Simulation summary

formula	space group	case	theory	remark	result
monoclinic ZrO2	P2_1/c, monoclinic	Nb–Ga complex (Nb_{Zr}–Ga_{Zr})	HSE06	some electrons of Ga_Zr(-3) may be the host's own	Eb (> 0 is attractive) for Fermi level at the conduction band minimum -0.16 eV
BeS	P63mc	-	r2SCAN	-	largest linear electro-optic coefficient 0.29 pm/V; largest EO figure of merit n³r 3.22 pm/V; maximum n³r/ε with ε along the applied field 0.45 pm/V
Pnma PbBr2(100)/Pnma Ca2Si(100) heterojunction	-	-	r²SCAN+rVV10 with HSE06 band edges	this method missed its lab check	electron barrier from the substrate into the film -0.23 eV
InAuAgTi	I-4m2, tetragonal	-	r2SCAN	-	electric field gradient Vzz at Au -1.50 ×10²¹ V/m²; asymmetry parameter of the electric field gradient at Au 0.00; magnitude of e²qQ/h at the Au site 19.9 MHz; highest-frequency Au NQR line 9.94 MHz
V4SnO12	C2, monoclinic	-	r2SCAN	-	root-mean-square displacement of Sn along one axis at 0 K 0.036 Å; root-mean-square displacement of V along one axis at 0 K 0.044 Å; root-mean-square displacement of O along one axis at 0 K 0.068 Å
Sn4CuIr	I4/mcm, tetragonal	-	r2SCAN	-	electric field gradient Vzz at Ir 0.77 ×10²¹ V/m²; asymmetry parameter of the electric field gradient at Ir 0.00; magnitude of e²qQ/h at the Ir site 15.2 MHz; highest-frequency Ir NQR line 7.60 MHz
Cmc2_1 Si2N2O(100) grown on P6_3/mmc InGaO3(0001)	-	-	r²SCAN+rVV10	-	interfacial work of separation 2.45 J/m²
GaNi2Ti2Sb	I-42d, tetragonal	missing Ga atom (V_{Ga})	HSE06	-	E(+2/+3) - E_VBM 0.15 eV; E_CBM - E(+2/+3) 0.56 eV; E(+1/+2) - E_VBM 0.27 eV; E_CBM - E(+1/+2) 0.44 eV; E(0/+1) - E_VBM 0.35 eV; E_CBM - E(0/+1) 0.37 eV
La3BCCl3	P-1, triclinic	-	r2SCAN	-	electric field gradient Vzz at B -1.66 ×10²¹ V/m²; asymmetry parameter of the electric field gradient at B 0.57; magnitude of e²qQ/h at the B site 1.63 MHz; highest-frequency B NQR line 0.857 MHz; electric field gradient Vzz at C -1.37 ×10²¹ V/m²; asymmetry parameter of the electric field gradient at C 0.36
WAl5	P6322	electrons	HSE06+SOC	-	Seebeck coefficient (1e+19 cm⁻³ doping, 600 K) 0 uV/K
Rh4CoV4	I4/mmm, tetragonal	-	r²SCAN+SOC	-	magnetic anisotropy constant K 0.029 MJ/m³; MCA energy 0.0043 meV per magnetic atom
ZnAuO2	R-3m	-	r2SCAN	-	magnitude of e²qQ/h at the Au site 436 MHz; highest-frequency Au NQR line 218 MHz